Simulation summary

Within optB86b-vdW on r2SCAN geometries, the point defect Co$_{P}$ in MoP (#187) (rich conditions defined by equilibrium with the elemental solids or by vacancy formation energies falling to zero, other intermetallic or compound phases disregarded) (remark: not checked against measurements) is found to have a solution energy (Mo-rich, Co from bulk Co) of 1.67 eV and a solution energy (P-rich, Co from bulk Co) of 3.04 eV.
an isolated pair of neutral Be and Ni atoms (lowest electronic state found, spin-unrestricted) was studied in scalar-relativistic LDA (remark: unlike r2SCAN's), where its net number of unpaired spins (0.5 Å apart) equals 0.00 and its net number of unpaired spins (0.6 Å apart) equals 0.00.
The reaction BH3 → BH2* + H* (dissociative adsorption) on pristine Mo(110) surface (periodic surface cell, 1.12 nm²) was studied in rev-vdW-DF2//r2SCAN+rVV10 (remark: r2SCAN+rVV10 missed its lab check on barriers), where its activation barrier (from the adsorbed state) equals 0.39 eV, its transition-state energy (relative to the separated reactants) equals -2.58 eV and its reverse barrier equals 0.31 eV.
An O atom (bonded to 2 Ga and 2 Zn; 3.81 Å from the defect) at an O vacancy holding one H (charge +1; as H on metal; the missing O was bonded to 2 Ga and 2 Zn; nearest metals Ga at 1.8 Å, Zn at 2.1 Å, Ga at 2.4 Å, Zn at 2.6 Å and Ga at 3.4 Å) in amorphous Ga-Zn oxide (Ga:Zn = 2:1) was studied in DFT (r2SCAN) (remark: not checked against measurements; a learned potential made the glass; without the cell's charged background, about 0.2 eV higher per unit of positive charge; with the core hole its sign may differ), where its initial-state O 1s binding-energy shift (relative to its element's mean in the defect-free film) equals -0.07 eV and its initial-state O 1s binding-energy shift (relative to the same atom without the defect) equals -0.24 eV.
Within B2GP-PLYP-D3(BJ)//ωB97X-D3(BJ), gaseous Ta(OMe) (name: methoxotantalum) (remark: the singlet is spin-contaminated, so the true gap is probably about twice this; spin-contaminated) is found to have an electronic energy of the singlet relative to the triplet of 0.24 eV.
Within r2SCAN on HSE06 geometries, a vacancy of Zr in monoclinic ZrO2 (P21/c) (charge -1, spin 1/2, about C1 symmetry, nucleus: Zr with 7 O at 2.03 to 2.29 Å, 3.13 Å from the atom with the most spin) (remark: the state is in doubt) is found to have a quadrupole coupling eQVzz/h of ⁹¹Zr of 20.9 MHz and a net spin on the atom (in its Voronoi cell) of 0.001 electrons.
the surface reaction Ta(NH$_3$)F* → TaF* + NH$_3$* on the N termination of ε-phase TaN(10$\bar{1}$1) was studied in harmonic transition-state theory on RPBE//rev-vdW-DF2 (remark: the barrier may be too low, as DFT didn't follow the whole path; the saddle is mainly another motion than the bond's breaking), where its log10 of the forward rate constant in s⁻¹ (200 °C) equals 8.3, its log10 of the forward rate constant in s⁻¹ (300 °C) equals 9.1, its log10 of the forward rate constant in s⁻¹ (400 °C) equals 9.6 and its log10 of the backward rate constant in s⁻¹ (300 °C, per site at unit coverages) equals 5.4.
a peroxide defect (q = +2) formed by hole self-trapping in amorphous In-Ga oxide with In:Ga = 3:1 (localized within a few Å of an O site at the valence band maximum, originally coordinated by one Ga (1.90 Å) and two In (2.13, 2.18 Å)) was studied in HISS (remark: a learned potential made the glass; not checked against measurements, and a related check on crystals missed; a single hole may be bound too weakly; one site in one model; includes a lasting rearrangement of the glass), where its effective correlation energy U equals -0.66 eV.